Simulation summary

## Ag6 Al1 [R-3], neutral Ag-site vacancy, 28-atom cell, Al-rich
DFT-r2SCAN results
formation energy: 0.74 eV

## Ag6 Sn5 [C2/m], neutral Sn-site vacancy (4-fold site), 33-atom cell, Ag-rich
DFT-HSE06 results
remark: doubtful: it includes the strain energy of another functional's geometry
formation energy: 0.57 eV

## Ag1 Au1 In3 Pt1 Y3 [P3], neutral H in an interstitial position, 27-atom cell, from the pure elements
PET-OMAD-S (machine-learned potential) results
formation energy: -0.36 eV

## Hf2 Nb1 O8 Sc1 [I-4], neutral Hf-site vacancy (4-fold site), 24-atom cell, from the pure elements
DFT-HSE06 results
remark: doubtful: it includes the strain energy of another functional's geometry
formation energy: 16.87 eV